DFT results

monoclinic NiPt<sub>5</sub> (space group C2/m) / DFT-r2SCAN / μ_Ni 1.18 μB
monoclinic CaGe<sub>2</sub>MnO<sub>7</sub> (space group C2) / r²SCAN+U / μ_Mn 2.61 μB
Cr3V(PO4)6 (space group P1) / r²SCAN+U / μ_V 0.05 μB
monoclinic Ba<sub>2</sub>O<sub>6</sub>PuYb (space group C2/m) / DFT-r2SCAN / μ_Yb 0.92 μB